Formula & Space group & System & Theory & Result \\
\hline
2H-CuO$_2$Sc & P6$_3$/mmc & Mn substituting for Sc, substituted fraction x = 1/8 & PBE0 & total spin magnetic moment of the cell 4 μ_B; highest spin moment of any atom 3.841 μ_B \\
Ca$_2$NiO$_6$W(010) surface & P2$_1$/c & t$_{film}$ = 11.0 Å & PBEsol+DMFT & calculated E$_{gap}$ 2.7 eV \\
LaP$_2$Rh$_2$(100) surface & I4/mmm & t$_{film}$ = 4.1 Å & DFT (PBEsol) & surface energy γ 1.6 J/m2 \\
Al$_2$CuPt$_3$(110) surface & P4/mmm & t$_{film}$ = 8.0 Å & DFT (PBEsol) & WF 5.0 eV \\
Ru$_5$Si$_3$ & P6$_3$/mcm & - & hybrid DFT (HSE06) & electronic DOS in a window of about ±0.4 eV centered on the Fermi energy 0.443 states/eV per atom \\
Lu2TaNbO8 & P2 & neutral O vacancy (site 4 of 4), 24-atom cell, from the pure elements & DFT (PBEsol) & formation enthalpy 6.3 eV \\
In2Al3P3As2 & Cm & (010) surface, 8.1 Å film & DFT (PBEsol) & electron affinity (EA) 4.2 eV \\
CsCl-type AlY(110) surface & - & t$_{film}$ = 10.1 Å & DFT (PBEsol) & surface energy γ 1.2 J/m2 \\
FeZn$_2$(001) surface & Cmcm & t$_{film}$ = 6.3 Å & DFT (r2SCAN) & avg. NN distance r$_{NN}$ 2.558 Å; film thickness measured between the outermost atomic centers 4.722 Å; minimum distance between any two atoms 2.443 Å \\
CsCl-type TiZn & - & neutral Ti antisite on the Zn site, 32-atom host supercell, Zn-rich regime & SevenNet-0 (machine-learned potential) & formation enthalpy 0.6 eV \\
Mn5FeGe3 & P63/mcm & neutral Fe vacancy, 36-atom cell, from the pure elements & SevenNet-l3i5 (machine-learned potential) & formation enthalpy -0.2 eV \\
Y2CuTe & Cmcm & (110) surface, 7.9 Å film & hybrid DFT (HSE06) & electronic DOS in a window of about ±0.2 eV centered on the Fermi energy 0.766 states/eV per atom \\
Co4Ni3 & P63/m & - & DFT (r2SCAN) & net magnetization 1.3 μ_B/atom \\
MoNi$_2$(001) surface & I4/mmm & t$_{film}$ = 5.4 Å & DFT (r2SCAN) & surface energy γ 2.4 J/m2 \\
Cd$_4$MgS$_8$Zn$_3$ & Cm & neutral vacancy on the S sublattice (site 8 of 8), 32-atom host supercell, chemical potentials taken from the elemental phases & PET-OMat-S+D3(BJ) (machine-learned potential) & formation enthalpy 3.0 eV \\
InGe6Te8 & R-3 & sheet, 2 layers & HSE12s & WF 5.2 eV \\